formula, symmetry, case, functional, remark, result
α-quartz SiO2, P3221, "B on Si's site next to Zr on Si's site, charge -1, atom: B with 4 O at 1.46 to 1.49 Å, part of the defect", PBEsol ΔSCF on r2SCAN geometries, "such values missed their lab check, which had only other elements", B 1s core-level shift with respect to B_Si in the -1 charge state -0.35 eV
bare Ir(111), -, "B atom (bonded to 3 Cl, and to Ir of the surface) of intact adsorbed BCl3, coverage 0.98 per nm²", PBEsol ΔSCF on r2SCAN+rVV10 geometries, "not checked against measurements; at best metastable, as a reacted form is lower", "B 1s CLS relative to B coordinated to 3 Cl in an isolated BCl3 molecule, with the pre-adsorption surface work function added -3.28 eV"
cubic BN, -, "C_B, charge +1, atom: B with 4 N at 1.55 to 1.60 Å, 2.6 Å from the defect", r2SCAN ΔSCF, "such values missed their lab check, which had only other elements", binding-energy shift of the B 1s photoemission peak from its position in the defect-free material 0.80 eV; initial-state contribution to the B 1s core-level shift relative to the perfect crystal 0.80 eV; screening contribution to the B 1s binding-energy shift with respect to the pristine crystal 0.00 eV
Si-I, -, "B_i, charge -1, atom: B with 4 Si at 1.94 to 2.10 Å, part of the defect", HSE06 ΔSCF on r2SCAN geometries, "such values missed their lab check, which had only other elements; one k-point can split like atoms by about 0.3 eV", B 1s core-level shift with respect to B_Si in the -1 charge state -0.62 eV
4H-SiC, -, "B_Si-F_C associate, 4H polytype, charge 0, on the C site with 4 Si at 1.89 Å and the Si site with 4 C at 1.89 to 1.90 Å, atom: B with 3 C at 1.64 to 1.66 Å, part of the defect", PBEsol ΔSCF on r2SCAN geometries, "such values missed their lab check, which had only other elements", B 1s core-level shift with respect to B_Si in the -1 charge state 0.82 eV